Q: What does PBEsol give for trigonal S₇SeZn₈ in P3m1 (15 GPa)?
A: The orientationally averaged effective hole mass (harmonic average) is 0.422 m0.

Task: estimate the LDA result for tetragonal AsBiCa₂K₂ in P4mm (remark: doubtful).
Answer: orientationally averaged effective hole mass (harmonic average) 2.012 m0

Task: estimate the r2SCAN+rVV10 result for monoclinic Mo₂SSe₂Te₅W₂ in Cm.
Answer: orientationally averaged effective hole mass (harmonic average) 1.315 m0

Task: estimate the rev-vdW-DF2 result for tetragonal LiO₂P in P4mm.
Answer: orientationally averaged effective hole mass (harmonic average) 0.894 m0

Q: What does PW91 give for monoclinic AlNbO₄ in C2/m (under +5.4% shear between [001] and [010]) (remark: doubtful)?
A: The orientationally averaged effective hole mass (harmonic average) is 2.815 m0.

Q: What does PBE give for orthorhombic Ba₂O₆SnTi in Pmm2 (+1.6% strain along [001], no Poisson relaxation) (remark: doubtful)?
A: The orientationally averaged effective hole mass (harmonic average) is 1.192 m0.

Q: What does GLLB-SC give for monoclinic MgO₄SiZn in C2/m (uniaxial [010] strain of -3%) (remark: doubtful)?
A: The orientationally averaged effective hole mass (harmonic average) is 1.697 m0.

Q: What does r2SCAN give for β-N₄Si₃ in P6₃/m?
A: The orientationally averaged effective hole mass (harmonic average) is 1.013 m0.

Task: estimate the PBEsol result for an atomically thin sheet of MoS₂ (uniaxial ε = -0.5% along the shortest lattice translation) (remark: doubtful).
Answer: orientationally averaged effective hole mass (harmonic average) 0.560 m0

Q: What does GFN1-xTB (tight binding) give for trigonal AuBr₆Cu₅ in P3m1?
A: The orientationally averaged effective hole mass (harmonic average) is 3.299 m0, the G_VRH is 9.48 GPa, the VRH Young's modulus is 26.65 GPa, the C11 is 56.54 GPa and the C12 is 39.64 GPa.

Task: estimate the PBEsol result for ZrGe2Si3N8 in C2 (remark: doubtful).
Answer: orientationally averaged effective hole mass (harmonic average) 1.776 m0

Task: estimate the PBE result for orthorhombic ClCsO₃ in Pmn2₁ (remark: doubtful).
Answer: orientationally averaged effective hole mass (harmonic average) 6.589 m0